{"compound": "LiInTe2", "space_group": "P3m1", "method": "r2SCAN", "conduction-band effective mass [m0]": 0.36}
{"compound": "Ca4O4Br3Cl", "space_group": "Cm, no. 8", "method": "HSE06+D3(BJ)", "remark": "doubtful", "conduction-band effective mass [m0]": 1.28}
{"compound": "Zn2BeMgSe4", "space_group": "P3m1, no. 156", "method": "r2SCAN+D3(BJ)-ATM", "conduction-band effective mass [m0]": 0.17}
{"compound": "SnAg2MgS4", "space_group": "I-42m, no. 121", "method": "TASK", "conduction-band effective mass [m0]": 0.32}
{"compound": "Cd2HgZnTe2SeS", "space_group": "Pmm2", "method": "r2SCAN", "conduction-band effective mass [m0]": 0.07}
{"compound": "BiCs2OF5", "space_group": "I4mm, no. 107", "method": "r2SCAN", "conduction-band effective mass [m0]": 1.28}
{"compound": "half-Heusler IrNbGe", "method": "WC", "conduction-band effective mass [m0]": 0.22}
{"compound": "La3Ca3As2PS3", "space_group": "Cm, no. 8", "method": "LAK", "remark": "doubtful", "conduction-band effective mass [m0]": 0.38}